We ran RPBE//r²SCAN+rVV10 on the etch step (*CH2)2(*O)SiF + H(g) → (*CH2)(*O)SiF• + *CH3 (H• breaking the Si-C back bond, from the C side; CH2 in place of two of the site's O neighbours) on OH-covered SiO₂ (101) surface (α-cristobalite model) with 4.9 (Si-O)3Si-OH groups per nm² (periodic surface cell, 1.63 nm² in area) (remark: r2SCAN+rVV10 missed its lab check on barriers; semilocal DFT tends to lower or remove radicals' barriers) and found that its activation barrier (from the adsorbed state) is 1.14 eV, its transition-state energy (relative to the separated reactants) is 1.22 eV and its overall barrier (largest rise from any state to a later one) is 1.22 eV.
When the reaction BuSH → SBu* + H* (by S-H scission, opening one of the surface's Si-Si bonds; BuSH = butanethiol) on Si(100)-2×1:H, with a single H on every dimer atom (1.18 nm² of surface per supercell) is calculated with HSE06-D3(BJ)//r²SCAN+rVV10 (remark: r2SCAN+rVV10 missed its lab check on barriers), the activation barrier (from the adsorbed state) is 1.37 eV and the transition-state energy (relative to the separated reactants) is 0.87 eV.
When the reaction Cl* + H* → HCl(g) (recombinative desorption) at the two atoms of one dimer (Ge-Cl and Ge-H) on clean Si(001)-(2×1) apart from the reaction site (slab model with a 2.36 nm² lateral cell) is calculated with HSE06-D3(BJ)//r²SCAN+rVV10 (remark: r2SCAN+rVV10 missed its lab check on barriers), the activation barrier is 1.66 eV, the reverse barrier (from the adsorbed products) is 0.09 eV and the overall barrier (largest rise from any state to a later one, desorption included) is 1.93 eV.